DFT results

Formula & Symmetry & Case & Method & Result \\
\hline
ordered Sc$_{0.5}$Ga$_{0.25}$Al$_{0.25}$N & P4/mmm & at 5 GPa & HSE06 hybrid DFT & theoretical bandgap energy 1.68 eV \\
MgRuO$_{4}$ & Pnc2 & -0.8% biaxial strain in the (001) plane & r2SCAN meta-GGA & frequency of the lowest Γ-point optical mode (negative values denote imaginary frequencies) 144.7 1/cm \\